Simulation summary

Ti₃Nb₂Ru₆Al (space group Pmm2), vanadium at the Ti position (next to 8 Ru), 1-in-6 replacement; r2SCAN (remark: doubtful: the average over energy may be far from the value at the Fermi level itself, and can even change the other way); density of electronic states g(E) within roughly 0.4 eV on either side of the Fermi level 0.623 states/eV per atom